First-principles data

Au substituting for Mo in D019 MoCo3 (1 in 6) was studied in PBEsol, where its energy of substitution equals 2.09 eV.
Within r2SCAN, HfZr2TiN4 (P4mm) is found to have a formation energy per atom of -1.90 eV/atom.
Hf2Zr6ON (Fm-3m) was studied in HSE12, where its theoretical band gap equals 0.00 eV.
A neutral vacancy on the Na sublattice in Rb2NaAsF6 (Fm-3m) (40-atom cell) was studied in LDA, where its theoretical largest energy gap near the Fermi level equals 4.051 eV and its theoretical HOMO-LUMO energy gap ΔEHL equals 0.000 eV.
Within rVV10, a sheet of SnZnSe2 (P63mc) (2 layers) (remark: doubtful) is found to have an ionization potential of 6.23 eV.
Pd substituting for Au in Au2Zn3 (P-3m1) (1 in 18) was studied in r2SCAN, where its energy of substitution equals -0.43 eV.
a CuInGa3(010) slab (P2_1/m) (7.8 Å film) was studied in HSE06, where its density of electronic states g(E) within roughly 0.2 eV on either side of the Fermi level equals 0.312 states/eV per atom.
The (001) surface of LaAuS2 (Pmma) (5.8 Å film) was studied in HISS, where its theoretical band gap equals 2.14 eV.